Computed values

When 2H-SiC in P6$_{3}$mc (+2% biaxial strain parallel to (0001), zero out-of-plane strain) is calculated with GW (G0W0 from PBE), the theoretical lowest direct bandgap is 4.719 eV. In the lab, unstrained SiC (cubic, F-43m) shows a smallest direct gap of 6.0 eV (300 K).

We ran GGA-PBEsol on Cd$_{2}$SSe in I2$_{1}$2$_{1}$2$_{1}$ ((001) in-plane biaxial strain of -1%) and found that its theoretical lowest direct bandgap is 0.713 eV.